DFT results

formula	space group	case	method	result
Hf2ZrSnO8	Pmmm	neutral Hf vacancy (site 2 of 2), 24-atom cell	PW91	calculated largest gap near EF 1.962 eV; calculated energy of the lowest unoccupied state relative to the highest occupied state 0.000 eV
PtZn2	Fm-3m	neutral H interstitial (H_i), 24-site supercell	PBE	max. displacement of host atoms 0.358 Å
SrPdCdGa2	P4/nmm	-	PET-OMat-S (machine-learned potential)	lowest optical phonon frequency at Γ (imaginary shown as negative) 44.26 cm^-1
Cd2Hg3SeTe4	Imm2	(100) surface, 9.1 Å film	PBEsol	surface energy 0.21 J m⁻²